Calculated properties

MoCo5PtAl (space group Amm2), neutral Co-on-Mo antisite, 32-atom cell
functional: HSE06 hybrid DFT
average DOS within approximately ±0.4 eV of the Fermi level: 0.364 states/eV per atom
spin polarization around the Fermi energy: -5.67 %
M_tot per cell: 35.87 μ_B
max. atomic spin moment m_s: 2.162 μ_B

TiV2, (110) film, about 9 Å thick
functional: MS-PBEl
average DOS within approximately ±0.2 eV of the Fermi level: 1.518 states/eV per atom

Ru1 V4 W1 (space group P4/mmm, tetragonal), (1 1 0)-oriented surface, 8.4 Å film
functional: r2SCAN meta-GGA
⟨d_NN⟩: 2.527 Å
extent of the slab's atomic coordinates along the surface normal: 6.400 Å
minimum nearest-neighbour distance: 2.456 Å

Bi1 Mg5 (space group P-62m, hexagonal), (10-10)-oriented surface, 19.2 Å film
functional: HSE06 hybrid DFT
remark: doubtful: it includes the strain energy of another functional's geometry
surface formation energy: 0.66 J/m²